DFT results

Ti4CrGe3 (I4/mcm) was studied in PET-OMat-S (machine-learned potential), where its lowest Γ-point phonon frequency excluding acoustic modes (imaginary reported as negative) equals 109.0 cm-1.
triclinic InSbSTe$_{2}$ (P1) was studied in r2SCAN+D3(BJ), where its lattice parameter a equals 4.128 angstrom, its unit-cell edge length b equals 7.083 angstrom and its c equals 10.20 angstrom.
The v$_{K}^{×}$ defect in rhombohedral KBi$_{2}$SbO$_{6}$ (R3) (vs. pure elements, 40 atoms/cell) was studied in DFT-PBEsol, where its formation enthalpy equals 3.41 eV.
Within r2SCAN+D3(BJ), the v$_{Se}^{×}$ defect in monoclinic TiSnSe$_{2}$Te$_{2}$ (P2/m) (24-atom simulation cell) is found to have an average outward movement of the atoms coordinating the defect site of 0.384 angstrom and a maximum host-atom displacement of 0.450 angstrom.
The (11-20) surface of HgZn3S4 (P3m1) (7.7 Å film) was studied in DFT-PBEsol, where its calculated band gap equals 1.91 eV.
tetragonal Cs$_{5}$AgBr$_{4}$ (110) (I4/mmm) (3.6 Å thick film) was studied in hybrid DFT (HSE06), where its CBM depth below vacuum equals 1.17 eV.
Within optPBE-vdW, Zn substituting for Mn in MnFe4 (R-3m) (1 in 7) (remark: doubtful: it includes the strain energy of another functional's geometry) is found to have a substitution energy of 0.08 eV.
Within TASK, Ga3AlB4N8 (P3m1) is found to have a calculated widest band gap in the vicinity of the Fermi level of 4.082 eV and a calculated electronic gap between occupied and empty levels of 4.082 eV.
rhombohedral Ba$_{2}$PtAl$_{2}$ (11-20) (R-3m) (4.3 Å thick film) was studied in DFT (r2SCAN) (remark: doubtful: it includes the strain energy of another functional's geometry), where its γ$_{surf}$ equals 0.66 J m⁻².
Within hybrid DFT (HSE06), tetragonal ZrS (P4/nmm) is found to have a N(E) within ~0.4 eV of E$_{F}$ of 0.495 states/eV per atom.
Within DFT (r2SCAN), tetragonal Fe$_{7}$Ir (100) (I4/mmm) (4.0 Å thick film) is found to have a N(E) within ~0.2 eV of E$_{F}$ of 1.011 states/eV per atom, a spin polarisation near the Fermi level of -66.92 % and a highest spin magnetic moment among all atomic sites of 3.096 Bohr magnetons.
tetragonal Nb$_{5}$Se$_{4}$ (101) (I4/m) (12.9 Å thick film) was studied in MACE-MPA-0 (machine-learned potential), where its γ$_{surf}$ equals 1.25 J m⁻².